First-principles data

Formula, Symmetry, Method, Result
ZnReSiO2N2, P-4m2, DFT (r2SCAN), calculated density 8.07 g/cc; decomposition energy (negative if stable) 188 meV atom⁻¹; cohesive energy of the solid 5.34 eV atom⁻¹
KSrRh3PtBi4, Pm, r2SCAN+rVV10, calculated density 10.02 g/cc; decomposition energy (negative if stable) 84 meV atom⁻¹; cohesive energy of the solid 4.02 eV atom⁻¹; D(EF) 0.47 per eV per atom
NiNb2O6, Pbcn, r2SCAN+U+rVV10, calculated density 5.67 g/cc; decomposition energy (negative if stable) -43 meV atom⁻¹
Ca2ZnGe2O7, P-421m, DFT (r2SCAN), calculated density 4.10 g/cc; decomposition energy (negative if stable) 29 meV atom⁻¹; cohesive energy of the solid 5.13 eV atom⁻¹
FeB3, P-6m2, DFT (r2SCAN), calculated density 4.96 g/cc; decomposition energy (negative if stable) 66 meV atom⁻¹; cohesive energy of the solid 5.88 eV atom⁻¹; D(EF) 0.31 per eV per atom
PdTe3, P-3m1, DFT (r2SCAN), calculated density 7.57 g/cc; decomposition energy (negative if stable) 38 meV atom⁻¹; cohesive energy of the solid 2.94 eV atom⁻¹; D(EF) 0.53 per eV per atom
Sc2Co2In, P4/mbm, DFT (r2SCAN), calculated density 6.17 g/cc; decomposition energy (negative if stable) 97 meV atom⁻¹; cohesive energy of the solid 4.28 eV atom⁻¹; D(EF) 0.78 per eV per atom
ScZr29In5CBi18, P312, DFT (r2SCAN), calculated density 9.46 g/cc; cohesive energy of the solid 4.73 eV atom⁻¹; D(EF) 0.406 per eV per atom
K2Mg(O2)2, I-42d, DFT (r2SCAN), calculated density 2.70 g/cc; decomposition energy (negative if stable) 166 meV atom⁻¹; cohesive energy of the solid 3.54 eV atom⁻¹
La2MgAl2O7, P-42_1m, DFT (r2SCAN), calculated density 4.67 g/cc; decomposition energy (negative if stable) 90 meV atom⁻¹; cohesive energy of the solid 6.47 eV atom⁻¹
KAgHfTe2S, Pnma, DFT (r2SCAN), calculated density 6.05 g/cc; decomposition energy (negative if stable) -7 meV atom⁻¹; cohesive energy of the solid 4.05 eV atom⁻¹
Sm2YAu3Sb4, I-42d, DFT (r2SCAN), calculated density 9.84 g/cc; decomposition energy (negative if stable) 1 meV atom⁻¹
BeCN2, Pnma, DFT (r2SCAN), calculated density 2.15 g/cc; decomposition energy (negative if stable) 43 meV atom⁻¹; cohesive energy of the solid 5.79 eV atom⁻¹
Y2PdAu3, P4mm, DFT-LDA, calculated density 12.61 g/cc; D(EF) 0.36 per eV per atom
Hf2GeSiO8, I-4, DFT (r2SCAN), calculated density 8.08 g/cc; decomposition energy (negative if stable) 40 meV atom⁻¹; cohesive energy of the solid 6.77 eV atom⁻¹
BaLa6ThAs7O, P4/mmm, r2SCAN+rVV10, calculated density 6.40 g/cc; decomposition energy (negative if stable) 121 meV atom⁻¹; cohesive energy of the solid 5.51 eV atom⁻¹; D(EF) 0.19 per eV per atom